Simulation summary

NaSrCd₂F₈ (space group No. 47) by r2SCAN meta-GGA → quadrupole coupling size (Sr) 27.5 MHz, highest NQR line (Sr) 4.55 MHz, field gradient Vzz (Cd) 1.80 ×10²¹ V/m², field gradient's asymmetry (Cd) 0.75